DFT results

Calculations on a Cl atom (bonded to 3 Ni of the surface) of the adsorbed product of the step MoO2Cl2 → MoO2Cl* + Cl* on pristine Ni(111) (coverage 1.20 per nm²) with RPBE ΔSCF on r²SCAN+rVV10 geometries (remark: not checked against measurements; the product may have lower forms) yield a Cl 2p3/2 binding energy shift relative to Cl bonded to Mo in gas-phase MoO<sub>2</sub>Cl<sub>2</sub> (work function of the adsorbate-free surface added) of -2.94 eV. With HSE06 + one-dimensional multiphonon theory, we obtain for a Sb substitutional on Y in cubic Y<sub>2</sub>O<sub>3</sub> (on the Y site with 6 O neighbours at a mean 2.28 Å, net spin 1 μB at charge -3 and 0 μB at charge -4) (remark: it has rearranged away from the named sites; one charge is never the lowest (negative U); the same atoms are lower as another defect; the repulsion is overstated; such values missed their lab check badly, and real capture can be far faster) a direct NMP electron capture cross section, 300 K, charge state -3 of 1.5e-20 cm², a direct NMP electron capture cross section, 150 K, charge state -3 of 3.8e-22 cm², a direct NMP electron capture cross section, 450 K, charge state -3 of 8.4e-20 cm², a direct multiphonon rate coefficient for electron capture at T = 300 K into the defect with initial charge q = -3 of 2.5e-13 cm³/s and an apparent activation energy for thermally activated electron capture, from σ<sub>n</sub>(T) near 300 K, capture at charge -3 of 0.12 eV. Calculations on Al(CH<sub>3</sub>)<sub>2</sub>Cl(ads) on Al<sub>3</sub>Ti(110) with Al termination and a precoverage of 17.1 Al/nm² (1.4 nm² cell) with optB88-vdW//rev-vdW-DF2 (remark: the same calculation in rev-vdW-DF2 missed its lab check on clean surfaces) yield an adsorption energy E<sub>ads</sub> (negative = bound) of -1.04 eV. Calculations on the reaction Rh(EtCp)* → Rh* + (EtCp)* on Rh(100) with harmonic transition-state theory on r²SCAN+rVV10//rev-vdW-DF2 (remark: the same calculation in rev-vdW-DF2 missed its lab check on barriers; DFT didn't follow the whole path) yield a log10(k<sub>1</sub>/s⁻¹), forward step, T = 200 °C of 3.1, a log10(k<sub>1</sub>/s⁻¹), forward step, T = 300 °C of 4.7, a log10(k<sub>1</sub>/s⁻¹), forward step, T = 400 °C of 5.8 and a common logarithm of the rate constant of the back reaction in s⁻¹ per site, at 300 °C and unit coverages of 1.3. Calculations on a Mg–Si defect pair (Mg<sub>Si</sub>–Si<sub>C</sub>) in 4H-SiC in P6<sub>3</sub>mc (on the hexagonal site of Si and the quasi-cubic site of C, net spin 2 μB at charge +2 and 1 μB at charge +1, in a metastable form at charge +2) with DD-r²SCAN (remark: it has rearranged away from the named sites; one charge is never the lowest (negative U); such values missed their lab check) yield a PL FWHM (0 K, electron capture, initial charge +2) of 0.41 eV. Calculations on an O atom (bonded to 3 Ga; 2.81 Å from the defect) at an O vacancy (charge 0; the missing O was bonded to 2 Ga and 1 Zn; nearest metals Zn at 1.6 Å, Ga at 1.7 Å, Ga at 2.4 Å, Ga at 3.1 Å and Ga at 3.2 Å) in amorphous Ga-Zn oxide (Ga:Zn = 2:1) with LAK on r²SCAN geometries (remark: such values missed their lab check; a learned potential made the glass) yield a ¹⁷O NMR quadrupolar coupling parameter C_Q of 5.33 MHz. Calculations on an O atom (bonded to 3 Ga and 1 Zn at 1.85 to 2.25 Å) in non-crystalline Ga-Zn oxide of metal composition Ga:Zn = 1:1 (defect-free, quenched sample 4) with LAK on r²SCAN geometries (remark: such values missed their lab check; a learned potential made the glass) yield a ¹⁷O NMR quadrupolar coupling parameter C_Q of 3.57 MHz. Calculations on the reaction AlH3(N(CH3)3)* → AlH2(N(CH3)3)* + H* on Al-terminated γ-TiAl(110) precovered with 6.6 I per nm² (1.37 nm² cell) with optB88-vdW//rev-vdW-DF2 (remark: the same calculation in rev-vdW-DF2 missed its lab check on clean surfaces' barriers; the surface itself rearranges; the layer rearranges into a higher form than its reference, and a lower one may exist; may include a further rebuilding of the surface; any barrier to entering the layer is left out; no saddle was found on the path; the top lies below the separated reactants or products) yield an E<sub>a</sub>,app along the proposed path (gas-phase reactant as reference) of -0.82 eV. With PBEsol on HSE06 geometries, we obtain for a C–C defect pair (C<sub>P</sub>–C<sub>P</sub>) in InP (charge +1, spin 1/2, about Cs symmetry, nucleus: P with 4 In at 2.54 to 2.61 Å, 4.88 Å from the atom with the most spin, mean of 2 alike) (remark: this charge is never the stable one) an integrated spin magnetization in the atom's Voronoi volume of 0.031 electrons. Calculations on AlN (wurtzite), Mg content 16.7% and Hf content 16.7% of cation sites ((0001) film at +1% biaxial strain, one quasi-random Al32Mg8Hf8N48 cell, uniform polarization reversal through the layered hexagonal structure) with PBEsol (remark: not checked against measurements) yield a barrier height for polarization switching of 161.9 meV per formula unit, an energy of the polarization-reversed state with respect to the starting state, for a fixed dopant arrangement of -6.3 meV per formula unit and a ½ΔP on switching, c-axis component of 108.4 μC cm⁻². With HSE06, we obtain for a Sr–F defect pair (Sr<sub>Zr</sub>–F<sub>i</sub>) in monoclinic ZrO<sub>2</sub> (in its lowest form at each charge) (remark: not checked against measurements) a change in defect formation energy at -1.5% volumetric strain under hydrostatic deformation, charge state -3, Fermi level at the VBM of 318 meV, a change in defect formation energy at +1.5% volumetric strain under hydrostatic deformation, charge state -3, Fermi level at the VBM of -265 meV, a strain-induced shift in formation energy under +2% in-plane biaxial strain on (001), q = -3, E<sub>F</sub> = E<sub>VBM</sub> of -553 meV, a change in defect formation energy at -1% strain under uniaxial stress along [100], charge state -3, Fermi level at the VBM of 141 meV and a change in defect formation energy at +1% strain under uniaxial stress along [100], charge state -3, Fermi level at the VBM of -138 meV. With ωB97M-V//r²SCAN+rVV10, we obtain for the reaction O-InCl2* + H2O → O-InCl(OH)* + HCl (co-reactant's ligand exchange; following O-H* + InCl3 → O-InCl2* + HCl; the grafted In is bonded to one O and two OH of the surface) on hydroxylated β-Ga<sub>2</sub>O<sub>3</sub>(010) surface (5.8 terminal OH nm⁻², 5.8 bridging OH nm⁻²) (1.37 nm² cell) (remark: not checked against measurements) an E<sub>ads</sub> before reaction (negative = bound) of -0.83 eV, an overall reaction energy, from separated reactants to separated products of 0.41 eV, a reaction energy from separated reactants to adsorbed products, before desorption of 0.18 eV and a ΔE<sub>des</sub> of the gaseous product of 0.24 eV.